| Crystal | Space group | Method | Optical permittivity ε$_{opt}$ | Lattice contribution to the permittivity ε$_{latt}$ | Refraction index | Birefringence | Optical reflectivity at photon energies below E$_g$ | Electronic polarizability [Å³ per formula unit] |
|---|---|---|---|---|---|---|---|---|
| rhombohedral BaCa$_6$O(PO$_4$)$_4$ | R$\bar{3}$m, no. 166 | DFT (r2SCAN) | 2.90 | 8.39 | 1.70 | 0.000 | 0.068 | 33.7 |